DFT results

We ran PBEsol on Sr2RhZn [R3m] and found that its lowest optical phonon at the zone centre (negative if imaginary) is 76.28 cm⁻¹, its resistivity from phonons at 300 K (in the basal plane) is 17.84 μΩ cm, its resistivity from phonons at 300 K (along c) is 21.49 μΩ cm, its electron-phonon coupling constant λ is 0.244 and its electrons' mean free path at 300 K is 9.782 nm. We ran PET-OMAD-S (machine-learned potential) on HgGa4P4S [R3m] and found that its lowest optical phonon at the zone centre (negative if imaginary) is 28.29 cm⁻¹, its mean lattice thermal conductivity at 300 K is 8.549 W/(m K), its lattice thermal conductivity across the c axis at 300 K is 11.48 W/(m K), its lattice thermal conductivity along the c axis at 300 K is 2.693 W/(m K) and its mean lattice thermal conductivity at 300 K with a single isotope of each element is 8.928 W/(m K). We ran PBEsol on ScVO4 [P2/c] and found that its lowest optical phonon at the zone centre (negative if imaginary) is 91.61 cm⁻¹, its mean electronic relative permittivity is 6.789, its mean lattice thermal conductivity at 300 K is 4.148 W/(m K), its mean lattice thermal conductivity at 300 K with a single isotope of each element is 4.149 W/(m K) and its long-wavelength refractive index (mean over directions) is 2.606. When Ga7NP3As3 [R3m] is calculated with PBEsol, the lowest optical phonon at the zone centre (negative if imaginary) is 38.18 cm⁻¹. We ran PET-OMat-S (machine-learned potential) on delafossite PdCoO2 ([0001] axis strained uniaxially by +0.5%) and found that its lowest optical phonon at the zone centre (negative if imaginary) is 156.6 cm⁻¹. We ran PBEsol on CsKBr2 [R-3m] (at 1 GPa) and found that its lowest optical phonon at the zone centre (negative if imaginary) is 68.14 cm⁻¹. We ran PET-MAD-S 1.6 (machine-learned potential) on In4NP3 [P3m1] and found that its lowest optical phonon at the zone centre (negative if imaginary) is 43.40 cm⁻¹. When SrCr2Sb2 [P-3m1] is calculated with PBEsol, the lowest optical phonon at the zone centre (negative if imaginary) is 68.80 cm⁻¹. We ran r2SCAN on MnAuF6 [R-3] and found that its lowest optical phonon at the zone centre (negative if imaginary) is -382.2 cm⁻¹. When SnS2 [R-3m] (biaxially strained by +1.6% in the (0001) plane) is calculated with PET-MAD-S 1.6+D3(BJ) (machine-learned potential), the lowest optical phonon at the zone centre (negative if imaginary) is 25.24 cm⁻¹. When TiS2 [P4_2/mnm] is calculated with PBEsol, the lowest optical phonon at the zone centre (negative if imaginary) is 53.13 cm⁻¹. When AgGaSnSe4 [I-4] is calculated with r2SCAN, the lowest optical phonon at the zone centre (negative if imaginary) is 45.35 cm⁻¹, the mean electronic relative permittivity is 7.470 and the long-wavelength refractive index (mean over directions) is 2.733. We ran rVV10 on Ag2N2C2SO [Pm] and found that its lowest optical phonon at the zone centre (negative if imaginary) is 27.11 cm⁻¹. When Ti4C5 [I4/m] is calculated with r2SCAN, the lowest optical phonon at the zone centre (negative if imaginary) is 257.9 cm⁻¹. We ran r2SCAN on Ta5Hg [P4/mmm] (constrained to the Zr5Hg lattice) and found that its lowest optical phonon at the zone centre (negative if imaginary) is -31.58 cm⁻¹. When HfSn2Se6 [C2/m] is calculated with r2SCAN+D3(BJ), the lowest optical phonon at the zone centre (negative if imaginary) is 28.53 cm⁻¹. When Ti3NiN [Cmcm] is calculated with r2SCAN, the lowest optical phonon at the zone centre (negative if imaginary) is 146.1 cm⁻¹. When Ti2MnB2 [Cmmm] is calculated with HSE06, the lowest optical phonon at the zone centre (negative if imaginary) is 239.2 cm⁻¹. We ran PBEsol on TeS2 [Fdd2] and found that its lowest optical phonon at the zone centre (negative if imaginary) is 79.96 cm⁻¹, its mean electronic relative permittivity is 12.04 and its long-wavelength refractive index (mean over directions) is 3.469. When SrVNiAs2 [I-4m2] is calculated with PBEsol, the lowest optical phonon at the zone centre (negative if imaginary) is 99.65 cm⁻¹. When CaInO2I [C2/m] is calculated with LDA, the lowest optical phonon at the zone centre (negative if imaginary) is 47.66 cm⁻¹. We ran PET-OMat-S (machine-learned potential) on MgHg3Te4 [Amm2] and found that its lowest optical phonon at the zone centre (negative if imaginary) is 16.66 cm⁻¹. When BaGeF4 [Amm2] is calculated with PBEsol, the lowest optical phonon at the zone centre (negative if imaginary) is 72.60 cm⁻¹, the mean electronic relative permittivity is 2.668 and the long-wavelength refractive index (mean over directions) is 1.633. When Ru2AlGa [P4/mmm] is calculated with PBEsol, the lowest optical phonon at the zone centre (negative if imaginary) is 94.14 cm⁻¹.